{"formula": "N-doped Pca2₁ Hf₀.₅Zr₀.₅O₂ with N substituting on 3.12% of the anion sublattice and compensating O vacancies on 1.56% of O sites", "case": "(111) film with εxx = εyy = -2% in the film plane, one Hf₁₆Zr₁₆O₆₁N₂ SQS supercell, homogeneous reversal, former spacer layers carrying the polarization afterwards and former polar layers acting as spacers", "xc": "r2SCAN+rVV10", "remark": "this method missed its lab check; real films switch at far lower fields", "Ec,int from the path's maximum slope, forward direction [MV/cm]": 9.3, "intrinsic coercive field for backward switching, from the steepest slope of the energy path [MV/cm]": 6.7}
{"formula": "polar orthorhombic (Pca21) HfO₂ with Ba on 6.25% of the cation sites and W on 6.25% of the cation sites", "case": "0 GPa, one Hf₂₈Ba₂W₂O₆₄ quasirandom supercell, spatially uniform +P to −P switching, cross-plane oxygen motion through Pbcm", "xc": "LDA", "remark": "the same calculation in r2SCAN+rVV10 missed its lab check; real films switch at far lower fields", "Ec,int from the path's maximum slope, forward direction [MV/cm]": 16.7, "intrinsic coercive field for backward switching, from the steepest slope of the energy path [MV/cm]": 15.9}
{"formula": "polar o-Hf₀.₅Zr₀.₅O₂ with 6.25% of the cations replaced by Mg and 3.12% of the O sites left vacant as compensation", "case": "(001) film with εxx = εyy = 0% in the film plane, one Hf₁₅Zr₁₅Mg₂O₆₂ SQS supercell, homogeneous reversal, former spacer layers carrying the polarization afterwards and former polar layers acting as spacers", "xc": "PBEsol", "remark": "the same calculation in r2SCAN+rVV10 missed its lab check; real films switch at far lower fields", "Ec,int from the path's maximum slope, forward direction [MV/cm]": 9.0, "intrinsic coercive field for backward switching, from the steepest slope of the energy path [MV/cm]": 3.6}
{"formula": "polar o-HfO₂ with 6.25% of the cations replaced by Gd and 1.56% of the O sites left vacant as compensation", "case": "(111) film with εxx = εyy = -2% in the film plane, one Hf₃₀Gd₂O₆₃ SQS supercell, all polar units switched together via the tetragonal phase", "xc": "r2SCAN+rVV10", "remark": "this method missed its lab check; real films switch at far lower fields", "Ec,int from the path's maximum slope, forward direction [MV/cm]": 8.2, "intrinsic coercive field for backward switching, from the steepest slope of the energy path [MV/cm]": 9.8}